Calculated properties

crystal & system & method & remark & result \\
\hline
amorphous HfO2 with 6.7 OH per nm² & reaction O-[C4H12NSi]* + HfCp(NMe2)3 → O-Hf(C5H5)(NMe2)2* + [C4H12NSi]NMe2 (HfCp(NMe2)3 = (cyclopentadienyl)tris(dimethylamido)hafnium) at a full inhibitor layer of bis(dimethylamino)dimethylsilane (bound by SiMe2(NMe2)2 + H* → SiC4H12N* + C2H7N; 1.7 per nm²), 1.19 nm² cell, gas at 10 Pa & transition-state theory on ωB97M-V//r²SCAN+rVV10 & not checked against measurements; a higher saddle may lie on the way; an unconfirmed saddle; one patch of a glass that a learned potential made; other bonds change too; with estimated vibrations & log10 of net reaction events per site per second at 150 °C, disregarding competing reactions -19.6; log10 of net reaction events per site per second at 250 °C, disregarding competing reactions -17.2; log10 of net reaction events per site per second at 350 °C, disregarding competing reactions -15.6 \\
amorphous Si$_{3}$N$_{4}$ with 4.3 NH$_{2}$ and 4.3 NH per 100 Å² of surface & reaction N-H* + SiMe3(NMe2) → N-SiMe3* + HNMe2 (SiMe3(NMe2) = (dimethylamino)trimethylsilane), 1.16 nm² cell, gas at 10 Pa & transition-state theory on rev-vdW-DF2//r²SCAN+rVV10 & this method missed its lab check on sticking probabilities; its edge-sharing tetrahedra may be unusually reactive; one patch of a glass that a learned potential made; the slab has a lower form & log10 of net reaction events per site per second at 150 °C, disregarding competing reactions -11.1; log10 of net reaction events per site per second at 250 °C, disregarding competing reactions -9.4; log10 of net reaction events per site per second at 350 °C, disregarding competing reactions -8.2; log10 of net reaction events per site per second at 450 °C, disregarding competing reactions -7.4 \\
amorphous SiO$_{2}$ with 4.1 OH/nm² & reaction O-H* + Ru(cymene)(chd) → O-Ru(cymene)(chd·H)* (Ru(cymene)(chd) = (1,3-cyclohexadiene)(p-cymene)ruthenium) at a full inhibitor layer of bis(dimethylamino)dimethylsilane (bound by SiMe2(NMe2)2 + H* → SiC4H12N* + C2H7N; 2.1 per nm²), less one molecule per cell,, 1.45 nm² cell, gas at 10 Pa & transition-state theory on HSE06-D3(BJ)//r²SCAN+rVV10 & not checked against measurements; one patch of a glass that a learned potential made; the product can fall back, so it assumes a further step that takes 1 s; the reference layer relaxed to a lower form; the slab has a lower form; with estimated vibrations & log10 of net reaction events per site per second at 150 °C, disregarding competing reactions -14.8; log10 of net reaction events per site per second at 250 °C, disregarding competing reactions -15.1; log10 of net reaction events per site per second at 350 °C, disregarding competing reactions -15.3 \\
amorphous Al$_{2}$O$_{3}$ with 7.2 OH/nm² & reaction OH* + Si(nBu)(OH)3 → C4H11O3Si* + H2O (Si(nBu)(OH)3 = butyltrihydroxysilane), 1.11 nm² cell, gas at 10 Pa & transition-state theory on rev-vdW-DF2//r²SCAN+rVV10 & this method missed its lab check on sticking probabilities; one patch of a glass that a learned potential made; the slab has a lower form; with estimated vibrations & log10 of net reaction events per site per second at 150 °C, disregarding competing reactions -1.1; log10 of net reaction events per site per second at 250 °C, disregarding competing reactions 2.1; log10 of net reaction events per site per second at 350 °C, disregarding competing reactions 2.1; log10 of net reaction events per site per second at 450 °C, disregarding competing reactions 1.8 \\